Calculated properties

[DFT (r2SCAN)] molybdenum (Mo) (Im-3m, #229), Ti-F complex (substitutional Ti and off-center substitutional F on two Mo sites), 108-site supercell, 3.79 Å apart, on lattice sites 4.46 Å apart, sharing 2 host neighbours, F beside 5 Mo: shortest fluorine-molybdenum distance = 2.20 angstrom, distance of the fluorine atom from its nominal lattice position = 1.03 angstrom